DFT results

Cs2Ce(PO4)2 (P-3m1), compare: mixture by PBEsol against the same mixture -> energy in PBEsol above the mixture of its competing phases -28 meV per atom
CaRb₂H₄ (I4/mmm), compare: mixture by PBEsol against the same mixture -> energy in PBEsol above the mixture of its competing phases 22 meV per atom
Co₁₂BaB₆ (R3̄m), compare: mixture by PBEsol against the same mixture -> energy in PBEsol above the mixture of its competing phases -127 meV per atom
AlCaF₅ (Pnma), compare: mixture by PBEsol against the same mixture -> energy in PBEsol above the mixture of its competing phases -3 meV per atom
Al₃NiZr₂ (P6₃/mmc), compare: mixture by PBEsol against the same mixture -> energy in PBEsol above the mixture of its competing phases 12 meV per atom
La₂CsI₅ (I4/mcm), compare: mixture by PBEsol against the same mixture -> energy in PBEsol above the mixture of its competing phases 48 meV per atom
WYO₄Br (P1̄), compare: mixture by PBEsol against the same mixture -> energy in PBEsol above the mixture of its competing phases -8 meV per atom
Pd₄Rh₅Ti₂Mg (Pmm2), compare: mixture by PBEsol against the same mixture -> energy in PBEsol above the mixture of its competing phases 25 meV per atom
SrCs₂F₄ (I4/mmm), compare: mixture by PBEsol against the same mixture -> energy in PBEsol above the mixture of its competing phases 19 meV per atom
full-Heusler Pd₂LiSi, compare: mixture by PBEsol against the same mixture -> energy in PBEsol above the mixture of its competing phases -32 meV per atom
InAg₄Sm (F4̄3m), compare: mixture by PBEsol against the same mixture -> energy in PBEsol above the mixture of its competing phases -4 meV per atom